Simulation summary

At the DFT-r2SCAN level, CsAuZn2 intermetallic (#160) shows a magnetic moment of 0.00 μB per atom.
At the DFT-r2SCAN level, Sc2OS (#164) (remark: the magnetic order is undecided) shows a magnetic moment of 0.20 μB per atom.
At the DFT-r2SCAN level, La3AlPo6 (Cmc21) shows a magnetic moment of 0.00 μB per atom.
According to DFT-r2SCAN, the titanium tungsten rhenium silicide Ti3W2ReSi12 (#181) has a magnetic moment of 0.00 μB per atom.